Computed values

TiSn3O8 (space group C2/m, monoclinic) / GGA-PBEsol / density 6.262 g/cm³ / mean distance to the nearest neighbour 2.001 Å / lattice constant a 9.433 Å / lattice constant b 6.314 Å / lattice constant c 4.737 Å / β of the conventional cell 90.06 °
FePt2Ni (space group P3m1, trigonal) / LDA / calculated band gap 0.00 eV
CdZnW2O8 (space group P2, monoclinic) / PET-OMat-S (machine-learned potential) / volume 12.4 Å³ per atom
Cu3Bi2PS6 (space group P-3m1, trigonal) / GGA-PBE / formation energy -0.06 eV per atom
Ga3In3As2Sb4 (space group Cm, monoclinic) / PBE+D3(BJ) / formation energy -0.10 eV per atom
W4S7Te (space group P3m1, trigonal), [11-20] axis strained uniaxially by -1.5% / PBE+D3(BJ) / volume 18.0 Å³ per atom
AgGa (space group R-3m), on the lattice of AgAl / GGA-PBEsol / resistivity times mean free path, ρλ (along c) 10.18 10⁻¹⁶ Ω m²
Mg2CdZnO4 (space group P3m1) / LDA / volume 12.6 Å³ per atom